Calculated properties

GGA-PBEsol run on LiCuZn2 [No. 71] finished: transverse elastic wave velocity in the polycrystal = 2.374 km/s, Debye temperature Θ_D from the average sound velocity = 340.3 K
MS0 run on WC-type MoN [P-6m2] finished: electronic density of states near the Fermi level (within about 0.2 eV) = 0.525 states/eV per atom, average v_F = 6.622 10⁵ m/s